| crystal | case | theory | remark | ²⁹Si isotropic hf coupling (A$_{xx}$ + A$_{yy}$ + A$_{zz}$)/3 [MHz] | axial component b of the ²⁹Si hyperfine tensor (A∥ = a + 2b) [MHz] |
|---|---|---|---|---|---|
| Si | Au$_{Si}$-Sb$_{Si}$ associate, charge -1, spin 1/2, about Cs symmetry, nucleus: Si with 4 Si at 2.34 to 2.36 Å, 5.82 Å from the atom with the most spin, mean of 2 alike | hybrid DFT (HSE06) | the isotropic part lacks core polarization | -11.0 | -1.91 |
| 4H-SiC | Ti$_{Si}$-C$_{i}$ associate, 4H polytype, charge +1, spin 1/2, on the quasi-cubic site of Si, about Cs symmetry, nucleus: Si with 4 C at 1.86 to 1.93 Å, 4.54 Å from the atom with the most spin | hybrid DFT (HSE06) | this charge is never the stable one; the isotropic part lacks core polarization | -34.3 | -3.72 |